At the DD-PBE0 on HSE06 geometries level, F on N's site next to a vacancy of Ga in wurtzite GaN (P63mc) (charge +2, spin 3/2, about Cs symmetry, nucleus: Ga with 4 N at 1.93 to 1.94 Å, 1.93 Å from the atom with the most spin) (remark: a state with opposed spins is lower; the ground state is unsure) shows an e²qQ/h for ⁶⁹Ga of 7.56 MHz and a Voronoi atomic spin population ρ of -0.004 electrons.